Simulation summary

HfSn2GeO8 [Cmm2] was studied in MACE-MPA-0 (machine-learned potential), where its G_H equals 96.85 GPa, its modulus of elasticity (Hill average) equals 247.7 GPa, its Voigt-Reuss-Hill Poisson ratio ν_VRH equals 0.279, its aggregate compressional wave velocity V_P equals 6.615 km/s, its transverse acoustic velocity v_T in polycrystalline form equals 3.663 km/s and its elastic-constant Debye temperature T_D equals 533.4 K. AgORb [I4/mmm, No. 139] was studied in hybrid DFT (HSE06), where its calculated min. direct gap equals 2.778 eV. NiO (nickel oxide) [R-3m, No. 166] was studied in HSE03, where its largest atomic spin magnetic moment equals 1.662 Bohr magnetons. Measurements on NiO (R-3m) find an ordered moment of 2 μB (rhombohedral, for Ni, neutron diffraction). Within DFT (LDA), MoS8VW2 [P-6m2, No. 187] (fixed NbW2MoS8 cell) is found to have a density of states within about 0.4 eV of the Fermi energy of 0.202 states/eV per atom, a spin polarisation in the vicinity of the Fermi level of -6.87 % and a largest atomic spin magnetic moment of 0.283 Bohr magnetons. Within DFT (PBEsol), AlCu2GaSe4 [I-4, No. 82] (+3% uniaxial deformation along [100]) is found to have a harmonic mean of the directional hole effective masses of 0.189 m₀, an energy relative to the unstrained structure of 3.170 meV atom⁻¹ and a tension-positive uniaxial stress of 1.643 GPa. Within PET-OMAD-S (machine-learned potential), rhombohedral barium titanate is found to have an energy difference ΔE with respect to the Amm2 phase of -0.33 meV atom⁻¹. Within HSEsol, Ge3Si [R-3m] (+1% biaxial strain in the (0001) plane) (remark: doubtful: the step to a band edge, which was taken from another method's bands, may not hold here) is found to have a calculated bandgap energy of 0.68 eV. La2Ni8AlGa [P-6m2] was studied in DFT (PBEsol), where its atomic volume equals 14.4 Å³/atom.